{"compound": "Ru(0001) (clean surface)", "system": "reaction Hf(NMe2)4 → C8H23HfN4* + H* (by C-H scission; Hf(NMe2)4 = tetrakis(dimethylamido)hafnium) at a full inhibitor layer of diethyl disulfide (bound by Et2S2 → 2 C2H5S*; 2.5 per nm²), less one molecule per cell,, at a gas pressure of 10 Pa, in a 1.57 nm² simulation cell", "method": "transition-state theory on rev-vdW-DF2//r2SCAN+rVV10", "remark": "not checked against measurements; an unconfirmed saddle; with estimated vibrations", "Arrhenius activation energy of the reaction from the adsorbed state at 250 °C [eV]": 0.57, "log10(k/s⁻¹) from the adsorbed state at 250 °C": 7.6, "log10 of the reactive sticking coefficient at 250 °C": -6.9}
{"compound": "chlorine-functionalized SiO₂(101) in the α-cristobalite phase with 4.9 Cl per nm²", "system": "reaction Cl* + Hf(NEtMe)4 → NEtMe* + HfCl(NEtMe)3 (Hf(NEtMe)4 = tetrakis(ethylmethylamido)hafnium), 1.63 nm² surface unit cell", "method": "r2SCAN+rVV10", "remark": "this method missed its lab check on barriers; a lower path may exist", "activation barrier from the adsorbed state [eV]": 0.89, "E_TS − E(separated reactants) [eV]": 0.19}
{"compound": "amorphous HfO2 with 6.7 OH per nm²", "system": "reaction [C2H2N3]* + HfCl4 → Cl* + [C2H2N3]HfCl3* at a full inhibitor layer of 1,2,4-triazole (bound by triazole + OH* → C2H2N3* + H2O; 4.2 per nm²), 1.19 nm² cell, gas at 10 Pa", "method": "transition-state theory on r2SCAN+rVV10", "remark": "not checked against measurements; from a constrained structure, not a true saddle; one patch of a glass that a learned potential made; with estimated vibrations", "Arrhenius activation energy of the reaction from the adsorbed state at 250 °C [eV]": 0.42, "log10(A / s⁻¹) for the reaction from the adsorbed state at 250 °C": 13.1, "log10(k/s⁻¹) from the adsorbed state at 250 °C": 9.0, "decadic logarithm of the reverse reaction rate constant, k in s⁻¹, at 250 °C": 8.7, "log10 of the forward rate per site in s⁻¹ at 250 °C, ignoring the reverse reaction": 4.1}
{"compound": "bare TiN(100) surface", "system": "reaction Mo(CO)6 → Mo(CO)5* + CO* at a full inhibitor layer of butanal (bound by butanal → C4H7O* + ½ H2; 5.6 per nm²), at a gas pressure of 10 Pa, in a 1.78 nm² simulation cell", "method": "transition-state theory on rev-vdW-DF2//r2SCAN+rVV10", "remark": "not checked against measurements; from a constrained structure, not a true saddle; the product can fall back, so it assumes a further step that takes 1 s; with estimated vibrations", "log10 of the net rate per site in s⁻¹ at 150 °C, for this reaction in the absence of competing ones": -36.9, "log10 of the net rate per site in s⁻¹ at 250 °C, for this reaction in the absence of competing ones": -32.9, "log10 of the net rate per site in s⁻¹ at 350 °C, for this reaction in the absence of competing ones": -30.1}
{"compound": "bare W(110)", "system": "HfCl4 adsorbed on a full inhibitor layer of (dimethylamino)dimethyl(3,3,3-trifluoropropyl)silane (bound by SiMe2(C2H4CF3)(NMe2) → SiC6H13NF3* + CH3*; 1.3 per nm²), 1.48 nm² cell", "method": "optB88-vdW//r2SCAN+rVV10", "remark": "not checked against measurements; the inhibitors move aside, over an unknown barrier", "E_ads of the molecule (negative = bound) [eV]": -1.62}
{"compound": "Cu(111) (clean surface)", "system": "(tert-butylimido)tris(dimethylamido)tantalum adsorbed on a full inhibitor layer of aniline (bound by aniline → C6H6N* + ½ H2; 5.4 per nm²), 1.48 nm² surface unit cell", "method": "optB88-vdW//r2SCAN+rVV10", "remark": "not checked against measurements", "E_ads of the molecule (negative = bound) [eV]": -0.93}